Simulation summary

amorphous HfO<sub>2</sub> with 6.7×10¹⁴ OH/cm², reaction O-H* + GaMe3 → O-GaMe2* + CH4 (GaMe3 = trimethylgallium) at a full inhibitor layer of (dimethylamino)trimethylsilane (bound by SiMe3(NMe2) + H* → SiC3H9* + C2H7N; 2.5 per nm²), less one molecule per cell,, 1.19 nm² cell, gas at 10 Pa by transition-state theory on ωB97M-V//r2SCAN+rVV10 (remark: not checked against measurements; one patch of a glass that a learned potential made; with estimated vibrations) → log₁₀ of the net reaction rate per surface site (s⁻¹) at 150 °C, side reactions ignored 4.3, log₁₀ of the net reaction rate per surface site (s⁻¹) at 250 °C, side reactions ignored 3.5, log₁₀ of the net reaction rate per surface site (s⁻¹) at 350 °C, side reactions ignored 2.6
clean (110) surface of tungsten, reaction MoCl5 → MoCl5* (between the inhibitors) at a full inhibitor layer of pinacolborane (bound by HBpin → BC6H12O2* + ½ H2; 2.7 per nm²), 1.48 nm² cell, gas at 10 Pa by transition-state theory on rev-vdW-DF2//r2SCAN+rVV10 (remark: not checked against measurements; each molecule is taken to wait as the bound ion; from a constrained structure, not a true saddle; the adsorbed precursor is ionized, so this holds only at about one per cell; the inhibitors move aside, over an unknown barrier; the top may be a constrained point on the way into the layer; with estimated vibrations) → log10 of the surface reaction rate constant relative to the adsorbed state, k in s⁻¹, T = 400 °C 2.3
AlN(0001), with NH2 on three in four of the top Al atoms and NH3 on the rest, carrying the product of Mo(MeCp)(CO)2(NO) → Mo(MeCp)(CO)(NO)* + CO, reaction Mo(MeCp)(CO)(NO)* + H2 → Mo(MeCp)(CO)(NO)(H2) (which leaves the surface), 1.00 nm² cell by HSE06-D3(BJ)//r2SCAN+rVV10 (remark: not checked against measurements; the polar slab has an unscreened field) → activation energy from the adsorbed state 0.91 eV, transition-state energy relative to the separated reactants 0.77 eV, reaction energy from the separated reactants to the adsorbed products -0.06 eV, reaction energy including product desorption, relative to the separated reactants 0.60 eV, E<sub>des</sub> of the gaseous product 0.66 eV
TiN(111) terminated by a full O overlayer where the next N plane would sit, with one H per three O, reaction O-H* + Hf(MeCp)2Me(OMe) → O-Hf(MeCp)2(OMe)* + CH4 (Hf(MeCp)2Me(OMe) = methoxo(methyl)bis(methylcyclopentadienyl)hafnium), 1.62 nm² cell by r2SCAN+rVV10 → length of the new Hf-O bond in the product 2.22 Å
amorphous SiO<sub>2</sub> with 4.1×10¹⁴ OH/cm², reaction [C8H17O3P]H* + HfCp(NMe2)3 → [C8H17O3P]Hf(C5H5)(NMe2)2* + HNMe2 (HfCp(NMe2)3 = (cyclopentadienyl)tris(dimethylamido)hafnium) at a full inhibitor layer of octylphosphonic acid (bound by OctPO3H2 + OH* → PC8H18O3* + H2O; 4.1 per nm²), 1.45 nm² cell by r2SCAN+rVV10 (remark: not checked against measurements; from a constrained structure, not a true saddle; one patch of a glass that a learned potential made; the slab has a lower form) → transition-state energy relative to the separated reactants 3.76 eV, activation energy from the adsorbed state 4.44 eV
bare Co(0001), reaction MoCl5 → MoCl4* + Cl* at a full inhibitor layer of butanal (bound by butanal → C4H7O* + ½ H2; 6.1 per nm²), less one molecule per cell,, 1.47 nm² cell by rev-vdW-DF2//r2SCAN+rVV10 (remark: not checked against measurements; its electronic state is in doubt; the inhibitors move aside, over an unknown barrier; the reference layer relaxed to a lower form) → reaction energy from the separated reactants to the adsorbed products -1.10 eV
clean (111) surface of copper, reaction RuCpEt(CO)2 → Ru(C5H5)Et(CO)* + CO* (RuCpEt(CO)2 = dicarbonyl(cyclopentadienyl)(ethyl)ruthenium) at a full inhibitor layer of butanethiol (bound by BuSH → C4H9S* + ½ H2; 6.1 per nm²), 1.48 nm² cell by r2SCAN+rVV10 (remark: not checked against measurements; a surface atom is drawn up, over an unknown barrier; from a constrained structure, not a true saddle; its electronic state is in doubt) → transition-state energy relative to the separated reactants 3.64 eV, activation energy from the adsorbed state 4.02 eV, inhibitor-induced shift in transition-state energy (inhibited minus uninhibited surface, each at its best site) 4.35 eV
native-oxide model for ruthenium consisting of a disordered RuO<sub>2</sub> layer on Ru(0001) with 3.8 OH per square nanometre, reaction AlMe2(OiPr) → AlMe(OiPr)* + Me* (AlMe2(OiPr) = isopropoxodimethylaluminium), 1.57 nm² cell, gas at 10 Pa by transition-state theory on optB88-vdW//r2SCAN+rVV10 (remark: r2SCAN+rVV10 missed its lab check on sticking probabilities; a higher saddle may lie on the way; a lower, reacted state exists; a structure isn't fully relaxed; its electronic state is in doubt; one patch of a glass that a learned potential made; the adsorbed molecule has a nearly broken bond; the product can fall back, so it assumes a further step that takes 1 s; the reference surface relaxed to a lower form) → log₁₀ of the net reaction rate per surface site (s⁻¹) at 150 °C, side reactions ignored 4.3, log₁₀ of the net reaction rate per surface site (s⁻¹) at 250 °C, side reactions ignored 4.0, log₁₀ of the net reaction rate per surface site (s⁻¹) at 350 °C, side reactions ignored 3.6, log₁₀ of the net reaction rate per surface site (s⁻¹) at 450 °C, side reactions ignored 3.1
hydroxylated hexagonal La2O3(0001), with 10.0 OH per nm², reaction MoF6 → MoF5* + F*, 1.20 nm² cell, gas at 10 Pa by transition-state theory on r2SCAN+rVV10 (remark: this method missed its lab check on sticking probabilities; includes a surface proton's move; other bonds change too; the slab has a lower form; the surface has many forms, and lower ones may exist) → Arrhenius activation energy at 250 °C, relative to the adsorbed state 0.85 eV, base-10 logarithm of the Arrhenius A factor for reaction from the adsorbed precursor state in s⁻¹ at 250 °C 14.5, log10 of the surface reaction rate constant relative to the adsorbed state, k in s⁻¹, T = 250 °C 6.4, log10 of the one-way (forward) rate per site in s⁻¹ at 250 °C, with no reverse reaction 4.2
bare Ru(0001), reaction Ru(EtCp)2 → C14H17Ru* + H* (by C-H scission; Ru(EtCp)2 = bis(ethylcyclopentadienyl)ruthenium) at a full inhibitor layer of phenol (bound by phenol → C6H5O* + ½ H2; 2.5 per nm²), less one molecule per cell,, 1.57 nm² cell, gas at 10 Pa by transition-state theory on rev-vdW-DF2//r2SCAN+rVV10 (remark: not checked against measurements; an unconfirmed saddle; assumes that the H is carried off; with estimated vibrations) → log₁₀ of the net reaction rate per surface site (s⁻¹) at 150 °C, side reactions ignored 1.4, log₁₀ of the net reaction rate per surface site (s⁻¹) at 250 °C, side reactions ignored 0.8, log₁₀ of the net reaction rate per surface site (s⁻¹) at 350 °C, side reactions ignored 0.5
amorphous MoO3 with 4.1 OH per nm² (a model of molybdenum's native oxide), reaction [C2H5O]* + HfCl4 → Cl* + [C2H5O]HfCl3 at a full inhibitor layer of ethanol (bound by EtOH + OH* → C2H5O* + H2O; 3.4 per nm²), less one molecule per cell,, 1.46 nm² cell, gas at 10 Pa by transition-state theory on HSE06-D3(BJ)//r2SCAN+rVV10 (remark: not checked against measurements; in the adsorbed product the ligand only bridges to the surface; no saddle was found; one patch of a glass that a learned potential made; other bonds change too; the product can fall back, so it assumes a further step that takes 1 s; the products lie above the transition state; with estimated vibrations) → log₁₀ of the net reaction rate per surface site (s⁻¹) at 150 °C, side reactions ignored 1.9, log₁₀ of the net reaction rate per surface site (s⁻¹) at 250 °C, side reactions ignored 4.0, log₁₀ of the net reaction rate per surface site (s⁻¹) at 350 °C, side reactions ignored 4.0
Ge(100)-(2×1):H with one H per dimer atom, reaction Ge-H* + MoOCl4 → Ge-MoOCl3* + HCl, 1.28 nm² cell by HSE06-D3(BJ)//r2SCAN+rVV10 (remark: not checked against measurements) → reaction energy from the separated reactants to the adsorbed products -0.95 eV, reaction energy including product desorption, relative to the separated reactants -0.66 eV, E<sub>des</sub> of the gaseous product 0.30 eV
bare W-terminated WC(0001), reaction Hf(NMe2)4 → C8H23HfN4* + H* (by C-H scission; Hf(NMe2)4 = tetrakis(dimethylamido)hafnium) at a full inhibitor layer of aniline (bound by aniline → C6H6N* + ½ H2; 3.4 per nm²), 0.88 nm² cell, gas at 10 Pa by transition-state theory on optB88-vdW//r2SCAN+rVV10 (remark: not checked against measurements; crowded by its periodic images; from a constrained structure, not a true saddle; the layer has a lower form; with estimated vibrations) → log10 of the surface reaction rate constant relative to the adsorbed state, k in s⁻¹, T = 250 °C -11.3
amorphous Si3N4 with 4.3 NH2 and 4.3 NH per nm², reaction [C6H12BO2]* + Ru(tmm)(CO)3 → [C6H12BO2]Ru(tmm)(CO)2* + CO (Ru(tmm)(CO)3 = tricarbonyl(trimethylenemethane)ruthenium) at a full inhibitor layer of pinacolborane (bound by HBpin + H* → BC6H12O2* + H2; 1.7 per nm²), 1.16 nm² cell by r2SCAN+rVV10 (remark: one patch of a glass that a learned potential made; the slab has a lower form) → reacting Ru-O distance at the transition state 3.46 Å, reacting Ru-C distance at the transition state 3.18 Å
amorphous WO3 with 4.1 OH per nm² (a model of tungsten's native oxide), carrying the product of O-H* + MoCl5 → O-MoCl4* + HCl, H2 adsorbed, 1.46 nm² cell, gas at 10 Pa by transition-state theory on HSE06-D3(BJ)//r2SCAN+rVV10 (remark: not checked against measurements; one patch of a glass that a learned potential made; the precursor's own reaction is doubtful) → log10(θ) at adsorption-desorption equilibrium for the intact molecule, 250 °C, reactions ignored -6.5
hydroxylated wurtzite ZnO(0001) (5.6 bridging OH/nm²), reaction O-H* + RuCp2 → O-Ru(C5H5)* + CpH (RuCp2 = bis(cyclopentadienyl)ruthenium), 1.08 nm² cell by optB88-vdW//r2SCAN+rVV10 (remark: r2SCAN+rVV10 missed its lab check on barriers; the polar slab has an unscreened field) → activation energy from the adsorbed state 1.71 eV, transition-state energy relative to the separated reactants 0.92 eV
native oxide of Co metal (wurtzite CoO(0001) model, 5.7 bridging OH groups per nm²), reaction [C2H5O]* + Hf(NMe2)4 → NMe2* + [C2H5O]Hf(NMe2)3 (Hf(NMe2)4 = tetrakis(dimethylamido)hafnium) at a full inhibitor layer of ethanol (bound by EtOH + OH* → C2H5O* + H2O; 5.7 per nm²), less one molecule per cell,, 1.40 nm² cell by r2SCAN+rVV10 (remark: not checked against measurements; in the adsorbed product the ligand only bridges to the surface; other bonds change too) → reaction energy from the separated reactants to the adsorbed products -0.49 eV
hydroxylated m-ZrO<sub>2</sub>(-111) with 4.5 bridging OH/nm², reaction C2H5O* + H2O → EtOH + OH* at a full inhibitor layer of ethanol (bound by EtOH + OH* → C2H5O* + H2O; 4.5 per nm²), 1.33 nm² cell by r2SCAN+rVV10 (remark: this method missed its lab check on layers' densities and losses; a lower path may exist) → activation energy from the adsorbed state 0.90 eV, transition-state energy relative to the separated reactants -0.38 eV
Ru(0001) with 1 ML H in fcc hollow sites versus amorphous SiO<sub>2</sub> with 4.1 OH per nm², initial uptake of tricarbonyl(trimethylenemethane)ruthenium with no inhibitor, precursor at 10 Pa by transition-state theory on optB88-vdW//r2SCAN+rVV10 (no better than guessing on published processes) (remark: r2SCAN+rVV10 missed its lab check on sticking probabilities; first steps on ideal surfaces, not a film's selectivity; one patch of a glass that a learned potential made; the limits are for a further step that takes 1 s or no time; the reference surface relaxed to a lower form; the slab has a lower form; this approach missed its lab check on selectivity) → lower limit of the decadic logarithm of the H-covered Ru/SiO<sub>2</sub> uptake rate ratio at 250 °C -11.5, lower limit of the decadic logarithm of the H-covered Ru/SiO<sub>2</sub> uptake rate ratio at 350 °C -11.6, upper limit of the decadic logarithm of the H-covered Ru/SiO<sub>2</sub> uptake rate ratio at 250 °C -6.5, upper limit of the decadic logarithm of the H-covered Ru/SiO<sub>2</sub> uptake rate ratio at 350 °C -3.3
bare cubic TaN(100), distorted, H2 adsorbed on a full inhibitor layer of pyridine (bound by pyridine → C5H4N* + ½ H2; 5.2 per nm²), 1.54 nm² cell by RPBE//r2SCAN+rVV10 (remark: r2SCAN+rVV10 missed its lab check on layers' densities and losses; its electronic state is in doubt; the ideal slab's distortion is peculiar to this cell) → ΔE<sub>ads</sub> for the molecularly adsorbed state (negative = stable) 0.01 eV